{"formula": "ZrTeS2", "sg": "P21/m", "xc": "r2SCAN+rVV10", "nearest-neighbour bond length d(Te–S) [Å]": 2.48, "nearest-neighbour bond length d(Zr–S) [Å]": 2.62}
{"formula": "Pd4AuTe8", "sg": "R-3m, #166", "xc": "r2SCAN+rVV10", "nearest-neighbour bond length d(Pd–Te) [Å]": 2.69, "nearest-neighbour bond length d(Au–Te) [Å]": 2.85}
{"formula": "Ba2UCd2As4", "sg": "C2/m", "xc": "r2SCAN+rVV10", "nearest-neighbour bond length d(Cd–As) [Å]": 2.65, "nearest-neighbour bond length d(U–As) [Å]": 2.92, "nearest-neighbour bond length d(Ba–As) [Å]": 3.37}
{"formula": "C10H10ClN3O2S", "sg": "Cc, #9", "xc": "r2SCAN+rVV10", "nearest-neighbour bond length d(H–N) [Å]": 1.02, "nearest-neighbour bond length d(C–H) [Å]": 1.08, "nearest-neighbour bond length d(C–N) [Å]": 1.33, "nearest-neighbour spacing d(C–C) [Å]": 1.39, "nearest-neighbour bond length d(O–S) [Å]": 1.44, "nearest-neighbour bond length d(C–Cl) [Å]": 1.69}
{"formula": "scandium(III) sulfide", "sg": "P-3m1, #164", "xc": "r2SCAN+rVV10", "nearest-neighbour bond length d(Sc–S) [Å]": 2.47}
{"formula": "Hf3Mn8In", "sg": "P3m1", "xc": "DFT (r2SCAN)", "nearest-neighbour spacing d(Mn–Mn) [Å]": 2.51, "nearest-neighbour bond length d(Hf–Mn) [Å]": 2.95, "nearest-neighbour spacing d(Hf–Hf) [Å]": 2.96, "nearest-neighbour bond length d(Mn–In) [Å]": 2.98}
{"formula": "Sr2PtGe", "sg": "P21/m, #11", "xc": "DFT (r2SCAN)", "nearest-neighbour bond length d(Pt–Ge) [Å]": 2.51, "nearest-neighbour bond length d(Sr–Pt) [Å]": 3.05, "nearest-neighbour bond length d(Sr–Ge) [Å]": 3.10}
{"formula": "Ba2InReO6", "sg": "Fm-3m, #225", "xc": "DFT (r2SCAN)", "nearest-neighbour bond length d(Re–O) [Å]": 1.97, "nearest-neighbour bond length d(In–O) [Å]": 2.15, "nearest-neighbour bond length d(Ba–O) [Å]": 2.92}
{"formula": "K6Au2I3Cl", "sg": "C2/m, #12", "xc": "r2SCAN+rVV10", "nearest-neighbour bond length d(K–Cl) [Å]": 3.20, "nearest-neighbour bond length d(K–Au) [Å]": 3.32, "nearest-neighbour bond length d(K–I) [Å]": 3.43}
{"formula": "Ti5VIr6", "sg": "Immm", "xc": "DFT (r2SCAN)", "nearest-neighbour bond length d(Ti–Ir) [Å]": 2.58, "nearest-neighbour bond length d(Ti–V) [Å]": 2.72}
{"formula": "C15H13NO3", "sg": "P-1", "xc": "r2SCAN+rVV10", "nearest-neighbour bond length d(C–H) [Å]": 1.08, "nearest-neighbour bond length d(C–O) [Å]": 1.21, "nearest-neighbour spacing d(C–C) [Å]": 1.37, "nearest-neighbour bond length d(C–N) [Å]": 1.38}
{"formula": "DyNiGe3", "sg": "Cmmm, #65", "xc": "DFT (r2SCAN)", "nearest-neighbour bond length d(Ni–Ge) [Å]": 2.28, "nearest-neighbour bond length d(Dy–Ge) [Å]": 3.05}
{"formula": "Y4Nb2Sn3C3", "sg": "C2/c, #15", "xc": "DFT (r2SCAN)", "nearest-neighbour bond length d(Nb–C) [Å]": 2.16, "nearest-neighbour bond length d(Y–C) [Å]": 2.47, "nearest-neighbour spacing d(Sn–Sn) [Å]": 2.97}
{"formula": "Mn4Ni8Ga3Ge", "sg": "R-3m, #166", "xc": "DFT (r2SCAN)", "nearest-neighbour bond length d(Mn–Ni) [Å]": 2.49, "nearest-neighbour bond length d(Ni–Ga) [Å]": 2.49, "nearest-neighbour bond length d(Ni–Ge) [Å]": 2.49}
{"formula": "RaCoP2O7", "sg": "P-1, #2", "xc": "r2SCAN+U", "nearest-neighbour bond length d(P–O) [Å]": 1.49, "nearest-neighbour bond length d(Co–O) [Å]": 2.00, "nearest-neighbour bond length d(Ra–O) [Å]": 2.81}
{"formula": "Dy3Os", "sg": "Pnma, #62", "xc": "DFT (r2SCAN)", "nearest-neighbour bond length d(Dy–Os) [Å]": 2.72}
{"formula": "LiAgTcBr6", "sg": "P-31c, #163", "xc": "r2SCAN+rVV10", "nearest-neighbour bond length d(Tc–Br) [Å]": 2.52, "nearest-neighbour bond length d(Li–Br) [Å]": 2.66, "nearest-neighbour bond length d(Ag–Br) [Å]": 2.83}
{"formula": "LaInOSe2", "sg": "P4/nmm, #129", "xc": "DFT (r2SCAN)", "nearest-neighbour bond length d(La–O) [Å]": 2.40, "nearest-neighbour bond length d(In–Se) [Å]": 2.51}
{"formula": "Pt(SeO3)2", "sg": "Pa-3", "xc": "DFT (r2SCAN)", "nearest-neighbour bond length d(Se–O) [Å]": 1.73, "nearest-neighbour bond length d(Pt–O) [Å]": 2.00}
{"formula": "BaAuSn2Ge", "sg": "I4mm, #107", "xc": "DFT (r2SCAN)", "nearest-neighbour bond length d(Au–Ge) [Å]": 2.58, "nearest-neighbour bond length d(Au–Sn) [Å]": 2.81, "nearest-neighbour bond length d(Ba–Sn) [Å]": 3.62}
{"formula": "Rb2Cu2PuTe4", "sg": "C2/m, #12", "xc": "r2SCAN+rVV10", "nearest-neighbour bond length d(Cu–Te) [Å]": 2.64, "nearest-neighbour bond length d(Pu–Te) [Å]": 3.06, "nearest-neighbour bond length d(Rb–Te) [Å]": 3.61}
{"formula": "Ca2LaIr", "sg": "Pnma", "xc": "DFT (r2SCAN)", "nearest-neighbour bond length d(La–Ir) [Å]": 2.67, "nearest-neighbour bond length d(Ca–Ir) [Å]": 3.02}
{"formula": "RhPt3", "sg": "Cmmm, #65", "xc": "DFT (r2SCAN)", "nearest-neighbour spacing d(Pt–Pt) [Å]": 2.76, "nearest-neighbour spacing d(Rh–Rh) [Å]": 2.76}
{"formula": "Y2ScPdGa3Ge2", "sg": "Amm2", "xc": "DFT (r2SCAN)", "nearest-neighbour bond length d(Pd–Ga) [Å]": 2.61, "nearest-neighbour bond length d(Ga–Ge) [Å]": 2.67, "nearest-neighbour bond length d(Sc–Pd) [Å]": 2.72, "nearest-neighbour bond length d(Y–Pd) [Å]": 2.92}
{"formula": "K6NbP4", "sg": "P63mc, #186", "xc": "r2SCAN+rVV10", "nearest-neighbour bond length d(Nb–P) [Å]": 2.38, "nearest-neighbour bond length d(K–P) [Å]": 3.25}
{"formula": "C18H16BrN", "sg": "P-1, #2", "xc": "r2SCAN+rVV10", "nearest-neighbour bond length d(H–N) [Å]": 1.01, "nearest-neighbour bond length d(C–H) [Å]": 1.08, "nearest-neighbour spacing d(C–C) [Å]": 1.33, "nearest-neighbour bond length d(C–N) [Å]": 1.38, "nearest-neighbour bond length d(C–Br) [Å]": 1.91}
{"formula": "La2Pd3PtSn2", "sg": "P3m1, #156", "xc": "DFT (r2SCAN)", "nearest-neighbour bond length d(Pd–Sn) [Å]": 2.76, "nearest-neighbour bond length d(Pt–Sn) [Å]": 2.76, "nearest-neighbour bond length d(La–Pd) [Å]": 3.06}
{"formula": "AgAu8Zn2", "sg": "C2/m, #12", "xc": "DFT (r2SCAN)", "nearest-neighbour bond length d(Au–Zn) [Å]": 2.71, "nearest-neighbour bond length d(Ag–Au) [Å]": 2.82}
{"formula": "C14H8S2", "sg": "P21/c", "xc": "r2SCAN+rVV10", "nearest-neighbour bond length d(C–H) [Å]": 1.08, "nearest-neighbour spacing d(C–C) [Å]": 1.38, "nearest-neighbour bond length d(C–S) [Å]": 1.73}
{"formula": "TiRuTe", "sg": "F-43m", "xc": "DFT (r2SCAN)", "nearest-neighbour bond length d(Ru–Te) [Å]": 2.64, "nearest-neighbour bond length d(Ti–Ru) [Å]": 2.64}
{"formula": "NaCuPuCl6", "sg": "P-31c", "xc": "r2SCAN+U+rVV10", "nearest-neighbour bond length d(Cu–Cl) [Å]": 2.53, "nearest-neighbour bond length d(Pu–Cl) [Å]": 2.62, "nearest-neighbour bond length d(Na–Cl) [Å]": 2.76}
{"formula": "ScPtSn", "sg": "P-62c, #190", "xc": "DFT (r2SCAN)", "nearest-neighbour bond length d(Pt–Sn) [Å]": 2.73, "nearest-neighbour bond length d(Sc–Pt) [Å]": 2.85}